First-principles data

Formula; Case; Method; Remark; Initial-state Zn 1s binding-energy shift (relative to its element's mean in the defect-free film) [eV]; Initial-state Zn 1s binding-energy shift (relative to the same atom without the defect) [eV]
amorphous InGaZnO_x (In/Ga/Zn molar ratio 1/1/4); "Zn atom (bonded to 4 O and 1 H; to 4 O without the defect; 1.67 Å from the defect) at interstitial H (charge -1; as H on metal; nearest metals Zn at 1.6 Å, Zn at 1.7 Å, Ga at 3.0 Å, Ga at 3.1 Å and Zn at 3.6 Å)"; r2SCAN meta-GGA; "not checked against measurements; a learned potential made the glass; usually not the lowest form at this charge; without the cell's charged background, about 0.2 eV higher per unit of positive charge; with the core hole its sign may differ"; 0.28; 0.75
amorphous In-Zn-O with In:Zn = 1:5; "Zn atom (bonded to 4 O; 2.47 Å from the defect) at interstitial H (charge +1; as a hydroxyl; nearest metals Zn at 2.3 Å, Zn at 2.4 Å, Zn at 2.5 Å, Zn at 2.6 Å and Zn at 3.1 Å)"; r2SCAN meta-GGA; "not checked against measurements; a learned potential made the glass; without the cell's charged background, about 0.2 eV higher per unit of positive charge; with the core hole its sign may differ"; -0.14; 0.08
amorphous Ga-Zn oxide (Ga:Zn = 1:2); "Zn atom (bonded to 4 O; 3.14 Å from the defect) at an O vacancy (charge 0; the missing O was bonded to 4 Zn; nearest metals Zn at 1.4 Å, Zn at 1.4 Å, Zn at 1.7 Å, Zn at 3.1 Å and Zn at 3.4 Å)"; r2SCAN meta-GGA; "not checked against measurements; a learned potential made the glass; with the core hole its sign may differ"; 0.54; 0.00
amorphous Ga-Zn-O with Ga:Zn = 1:1; "Zn atom (bonded to 4 O; 2.47 Å from the defect) at interstitial H (charge -1; as a hydroxyl; nearest metals Ga at 2.4 Å, Zn at 2.5 Å, Zn at 2.5 Å, Ga at 2.8 Å and Ga at 3.0 Å)"; r2SCAN meta-GGA; "not checked against measurements; a learned potential made the glass; metals trap two of the electrons; without the cell's charged background, about 0.2 eV higher per unit of positive charge; with the core hole its sign may differ"; 0.13; -0.02